Computed values

r2SCAN+D3(BJ) predicts that Ag incorporated on the Cd sublattice (site 3 of 3) in Cd3Ga2HfO8 (#1) (sublattice concentration 1/6) (remark: doubtful: it includes the strain energy of another functional's geometry) has a substitution energy of 2.8 eV.
DFT-PBEsol gives Ta5NbIn2 (#139) a theoretical VBM–CBM gap of 0.0 eV.
DFT (LDA) predicts that a sheet of Sr2FeO3Br (#129) (1-layer) has a magnetic moment of 0.6 Bohr magnetons per atom.
DFT-PBEsol predicts that a sheet of In2S2Se (R-3m) (2 layers) (remark: doubtful: the cells may differ in a second way, such as a distortion that only some of them made, so their differences needn't come from the stated change) has an ionization energy of 6.3 eV.
r2SCAN+SOC gives Si incorporated on the Al sublattice in Y2Cu3Zn4Al (#115) (sublattice concentration 1/4) a DOS within ~0.4 eV of EF of 0.490 states/eV per atom.
DFT (r2SCAN) gives InGa2Al2As5 (Cm) (remark: doubtful: the cell and its end members may not have kept one structure) a ΔE_mix vs. C2/m In3Al2As5 and C2/m Ga3Al2As5 of 7.326 meV atom⁻¹.
DFT-PBEsol gives Cu incorporated on the Ge sublattice in scheelite-type HfGeO4 (sublattice concentration 1/4) a total spin magnetic moment of the cell of 1 μ_B and a highest spin magnetic moment among all atomic sites of 0.350 μ_B.
DFT (r2SCAN) predicts that BaCaScTaO6 (#216) has a me* of 0.58 m₀.
r2SCAN+SOC predicts that V substituting for Nb in NbSi (P213) (1 in 16) has a DOS within ~0.4 eV of EF of 0.461 states/eV per atom.
DFT (r2SCAN) gives ScPd4Au (100) (#65) (6.0 Å thick film) a DOS within ~0.2 eV of EF of 0.444 states/eV per atom.
DFT (r2SCAN) predicts that a neutral Zr-on-Bi antisite defect in Hf3Zr3AlBi2 (#189) (supercell size: 27 atoms, reference: pure elements) has a formation energy E_f of 3.4 eV.
DFT (r2SCAN) predicts that N incorporated on the O sublattice (2-fold site) in PdHgRh2O6 (#65) (sublattice concentration 1/18) has a DOS within ~0.4 eV of EF of 0.481 states/eV per atom.
MACE-MPA-0 (machine-learned potential) gives Ge substituting for Al (12-fold site) in Ti6Ni7Al16 (Fm-3m) (1 in 16) a substitution energy of 0.2 eV.
DFT (r2SCAN) predicts that Pb2MgGeSe3S (Pmm2) has a theoretical VBM–CBM gap of 0.5 eV.
DFT (LDA) predicts that MnIr2Ni6 (001) (#2) (10.8 Å thick film) (remark: not the ground state) has a DOS within ~0.2 eV of EF of 1.814 states/eV per atom, a spin polarisation near the Fermi level of -7.91 % and a highest spin magnetic moment among all atomic sites of 2.607 μ_B.
HISS gives a neutral Ni monovacancy (next to 5 Co and 7 Ni) in Co7Ni5 (#25) (36 atoms/cell) (remark: doubtful: the cells may be in different spin or electronic states, so their differences needn't come from the stated change) a DOS within ~0.4 eV of EF of 0.217 states/eV per atom, a spin polarisation near the Fermi level of -2.80 %, a total spin magnetic moment of the cell of 52.77 μ_B and a highest spin magnetic moment among all atomic sites of 2.157 μ_B.